Simulation summary

Compound & Case & Functional & Result \\
\hline
one palladium atom incorporated substitutionally on the silicon sublattice of TiSi$_{2}$ (C54 phase) 2.8 Å below the Si/Ti-terminated (131) surface & axes a < b < c & rev-vdW-DF2 & height of the palladium atom over the uppermost atoms of the pristine surface -2.77 Å; Δr(Pd) relative to the lattice site 0.09 Å; shortest Pd–Si distance 2.51 Å; shortest Pd–Ti distance 2.67 Å; Pd Bader charge -0.93 e; largest host-lattice atomic displacement u$_{max}$ 0.17 Å \\
Pd in place of one Rh atom 0.7 Å below the stepped Rh(211) surface & - & rev-vdW-DF2 & height of the palladium atom over the uppermost atoms of the pristine surface -0.59 Å; Δr(Pd) relative to the lattice site 0.13 Å; shortest Pd–Rh distance 2.67 Å; Pd Bader charge -0.10 e; largest host-lattice atomic displacement u$_{max}$ 0.04 Å \\
Pd in place of one Ni atom 0.2 Å below the Al/Ni-terminated NiAl(110) surface & - & rev-vdW-DF2 & height of the palladium atom over the uppermost atoms of the pristine surface -0.04 Å; Δr(Pd) relative to the lattice site 0.16 Å; shortest Pd–Al distance 2.54 Å; shortest Pd–Ni distance 2.91 Å; Pd Bader charge -1.81 e; largest host-lattice atomic displacement u$_{max}$ 0.08 Å \\
Pd in place of one Ni atom 3.8 Å below the Si-terminated NiSi2(111) surface & - & rev-vdW-DF2 & height of the palladium atom over the uppermost atoms of the pristine surface -3.75 Å; Δr(Pd) relative to the lattice site 0.06 Å; shortest Pd–Si distance 2.44 Å; Pd Bader charge -1.31 e; largest host-lattice atomic displacement u$_{max}$ 0.18 Å \\